First-principles data

HfZrTi2Si8 in Cm, +0.5% biaxial strain in the (001) plane | GGA-PBE | longest distance from Si to its first shell of neighbours 2.808 Å | strain normal to the (001) plane -0.352 %
Hf3SiO8 in Immm, +1.6% uniaxial strain along [010] | GGA-PBEsol | longest distance from Si to its first shell of neighbours 1.908 Å | mean transverse strain -0.179 %
PtNiGeSi in Pmc21, under biaxial strain of +1% in the (001) plane | GGA-PBEsol | longest distance from Si to its first shell of neighbours 2.466 Å | strain normal to the (001) plane -0.965 %
Sn2GeSi5 in Cm, [100] axis strained uniaxially by -1% | GGA-PBEsol | longest distance from Si to its first shell of neighbours 2.562 Å | mean transverse strain 0.291 %
B27 TiSi, [100] axis strained uniaxially by -1.5% | GGA-PBEsol | longest distance from Si to its first shell of neighbours 2.721 Å | mean transverse strain 0.408 %
hafnium titanium silicide HfTi3Si4 in Pmmm | GGA-PBEsol | longest distance from Si to its first shell of neighbours 2.893 Å
hafnium molybdenum silicide HfMoSi in Pnma, under biaxial strain of +4.5% in the (001) plane | GGA-PBEsol | longest distance from Si to its first shell of neighbours 2.861 Å | strain normal to the (001) plane -2.731 %
GeSi7 in Cmm2, P = 1.5 GPa | GGA-PBE | longest distance from Si to its first shell of neighbours 2.439 Å | change in volume -1.839 %
lutetium yttrium nickel silicide LuYNi4Si4 in C2/m, under biaxial strain of -1.5% in the (001) plane | GGA-PBEsol | longest distance from Si to its first shell of neighbours 2.352 Å | strain normal to the (001) plane 1.151 %
Pt2GeSi in Pmc21, +2% biaxial strain in the (001) plane | GGA-PBEsol | longest distance from Si to its first shell of neighbours 2.974 Å | strain normal to the (001) plane -1.894 %
nickel silicide Ni2Si in Pnma, under biaxial strain of -3% in the (001) plane | GGA-PBEsol | longest distance from Si to its first shell of neighbours 2.544 Å | strain normal to the (001) plane 3.273 %
ScInSi2O7 in C2, [010] axis strained uniaxially by +2% | GGA-PBE | longest distance from Si to its first shell of neighbours 1.657 Å | mean transverse strain -0.638 %
MnP-type PdSi in Pnma, under biaxial strain of +1.5% in the (001) plane | GGA-PBE | longest distance from Si to its first shell of neighbours 2.833 Å | strain normal to the (001) plane -1.597 %
GeSi2O6 in C222, under biaxial strain of -1.6% in the (010) plane | GGA-PBEsol | longest distance from Si to its first shell of neighbours 1.627 Å | strain normal to the (010) plane 2.007 %
ZnB2CSi in Pmn21, [100] axis strained uniaxially by +1.2% | GGA-PBEsol | longest distance from Si to its first shell of neighbours 2.102 Å | mean transverse strain -0.164 %
kyanite (Al2SiO5), [001] axis strained uniaxially by +1.5% | r²SCAN | longest distance from Si to its first shell of neighbours 1.651 Å | mean transverse strain -0.342 %